First-principles data

When an In atom (bonded to 6 O; 3.16 Å from the defect) at interstitial H (charge +1; as a hydroxyl; nearest metals In at 2.5 Å, Ga at 2.5 Å, Zn at 2.5 Å, In at 2.5 Å and In at 3.0 Å) in amorphous form of InGaZnO4 is calculated with r2SCAN meta-GGA (remark: not checked against measurements; a learned potential made the glass; without the cell's charged background, about 0.2 eV higher per unit of positive charge; with the core hole its sign may differ), the initial-state In 1s core-level binding energy shift relative to the In average in the defect-free film is -0.26 eV and the initial-state In 1s core-level binding energy shift relative to the same atom in the defect-free structure is 0.10 eV.